Computed values

β-Si3N4(0001) with 6.0 NH2 and 6.0 NH per nm², gain peak (mostly the rock of CH3 bonded to N; the lower in wavenumber of 2 such) in the infrared difference spectrum (after less before, reacting groups only, field normal to the surface, 20 cm-1 line width) of the step N-H* + SiMe2(NMe2)2 → N-SiMe(NMe2)2* + CH4, 1.5 nm² cell by r2SCAN+rVV10 (remark: such values missed their lab check in r2SCAN+rVV10; the product may have lower forms) => harmonic vibrational wavenumber ν̃ 1090 1/cm
gaseous VS2⁻, triplet, anion of: vanadium disulfide by ωB97X-D3(BJ) => harmonic vibrational frequency of mode 1 of 3 (ascending order) 102 1/cm, harmonic vibrational frequency of mode 2 of 3 (ascending order) 477 1/cm, harmonic vibrational frequency of mode 3 of 3 (ascending order) 584 1/cm
otherwise hydrogen-saturated 2×1 silicon (001) surface, band of the umbrella of SiH3 bonded to Ge (2 modes per cell) at the reacting site after the step Si2H6(g) → SiH3* + SiH3* (at neighbouring atoms of two dimers in one row (bare Ge and bare Ge)), cell area 2.4 nm² by PBEsol (remark: the product may have lower forms) => intensity-weighted band centre (harmonic) 811 1/cm
α-quartz SiO<sub>2</sub> (P3<sub>2</sub>21), N<sub>i</sub> defect, charge -1, C1 symmetry, local vibrational mode: the only one, mainly a stretch of O-N, in a phonon gap by HSE06 at r2SCAN's lattice (remark: its lab check passed, but had no case like this) => ω<sub>harm</sub> 1067 1/cm
gaseous ZnHBr⁺, doublet, cation of: bromohydridozinc by ωB97X-D3(BJ) => harmonic vibrational frequency of mode 1 of 4 (ascending order) 210 1/cm, harmonic vibrational frequency of mode 2 of 4 (ascending order) 296 1/cm, harmonic vibrational frequency of mode 3 of 4 (ascending order) 323 1/cm, harmonic vibrational frequency of mode 4 of 4 (ascending order) 2053 1/cm
alpha-GaN, P<sub>N</sub>–As<sub>N</sub>, charge +2, C1 symmetry, local vibrational mode: the 2nd highest of 2, in a phonon gap by PBEsol at r2SCAN's lattice (remark: its lab check passed, but had no case like this) => ω<sub>harm</sub> 436 1/cm
alpha-Al2O3 (R-3c), C on Al's site next to C on O's site, charge +3, C1 symmetry, local vibrational mode: the 3rd highest of 4, shared by the defect's C and C by HSE06 at r2SCAN's lattice (remark: its lab check passed, but had no case like this; the structure may be metastable in r2SCAN) => ω<sub>harm</sub> 1024 1/cm
Ge(100)-(2×1):H,SH (one of each per dimer, SH at the same end of every dimer in a row), band of the torsion of SH bonded to Ge (one mode per cell), cell area 1.3 nm² by rev-vdW-DF2 => harmonic vibrational wavenumber ν̃ 318 1/cm
4H-SiC, F<sub>C</sub>–B<sub>Si</sub>, 4H polytype, charge +2, Cs symmetry, local vibrational mode: the highest of 2, mostly of atoms other than the defect's B and F, in a phonon gap by PBEsol at r2SCAN's lattice (remark: its lab check passed, but had no case like this) => ω<sub>harm</sub> 693 1/cm
hydroxylated monoclinic HfO<sub>2</sub>(-111) with terminal and bridging OH densities of 2.3 and 2.3 nm⁻² respectively, band of the Hf-O stretch of OH bonded to two Hf (mixed with the skeletal bend at Hf bonded to two Cl and four O; one mode per cell) at the reacting site after the step O-HfCl3* + H2O → O-HfCl2(OH)* + HCl (earlier: HfCl4 binds at O-H and loses Cl as HCl), cell area 1.3 nm² by PBEsol (remark: such values missed their lab check in r2SCAN+rVV10; the product may have lower forms; less sure, as it couples to atoms that were held) => harmonic vibrational wavenumber ν̃ 427 1/cm